First-principles data

According to LDA, SnPtS4 (space group Imma) has a formation energy of -0.54 eV per atom.
According to r2SCAN, BaPtZnIn (space group R3m) (+0.75% uniaxial strain along [0001]) (remark: without LO-TO splitting) has a highest zone-center phonon of 184 cm⁻¹.
At the r2SCAN level, ZnCd3S4 (space group P-43m) shows a volume of 23.8 Å³ per atom.
According to PBEsol, WTiRu6 (space group P-6m2, No. 187) has an elastic constant C33 of 532.1 GPa, an elastic constant C44 of 130.3 GPa, a Poisson's ratio (Hill average) of 0.319, a longitudinal speed of sound in a polycrystal of 6.144 km/s, a transverse speed of sound in a polycrystal of 3.168 km/s and an elastic Debye temperature of 439.9 K.
At the r2SCAN level, KCl2F (space group P4/mmm, No. 123) shows an electron effective mass of 0.56 electron masses.
According to r2SCAN, Mg2Pb2SnS5 (space group R3m, No. 160) has a lattice constant a of 3.966 Å, a lattice constant c of 49.85 Å, a density of 5.445 g/cm³, a mean distance to the nearest neighbour of 2.772 Å, a shortest distance from Pb to its first shell of neighbours of 2.939 Å and a longest distance from Pb to its first shell of neighbours of 2.972 Å.
According to PET-OMAD-S (machine-learned potential), ScInN2 (space group Pmmn) (-2% uniaxial strain along [001]) has an energy relative to the unstrained cell of 4.422 meV/atom and a uniaxial stress, positive in tension of -6.040 GPa.
According to r2SCAN, NaBaSF (space group P4/nmm) (+2.4% uniaxial strain along [001]) has an energy relative to the unstrained cell of 1.762 meV/atom and a uniaxial stress, positive in tension of 1.072 GPa.